When an O atom (bonded to 2 In and 1 Ga; 2.92 Å from the defect) at interstitial H (charge -1; as a hydroxyl; nearest metals In at 2.6 Å, Zn at 2.7 Å, In at 2.7 Å, Ga at 3.0 Å and Ga at 3.1 Å) in low-density amorphous structure of InGaZnO₄ at 4.75 grams per cubic centimetre is calculated with HSE06 on r2SCAN geometries (remark: such values missed their lab check; a learned potential made the glass; metals trap two of the electrons, and in HSE06 such forms are almost never as stable as charge +1), the C_Q (e²qQ/h) of ¹⁷O is 5.41 MHz. We ran ωB97X-D3(BJ) on gaseous CoH(CO)3⁺ (doublet, cation of: tricarbonylhydridocobalt) and found that its widest angle at cobalt between Co–C and Co–H bonds is 180 degrees.